Crystal & System & Theory & Sn-O Wiberg bond order (bond to the leaving group) & Intrinsic atomic orbital charge on the central Sn [e] & Intrinsic atomic orbital charge on the leaving O [e] \\
\hline
second transition state in the aqueous cleavage of the Sn-O bond of Sn(CH3)(OH)2-OSn(OH)2CH3 (a cluster model of a tin-oxo resist) by NH3 & 3 further explicit waters, etchant at 1 mol/L, a path on which the metal first binds the new group; at this point: 2 H transfers & ωB97M-V/SMD//B3LYP-D4 & 0.41 & 1.83 & -0.92 \\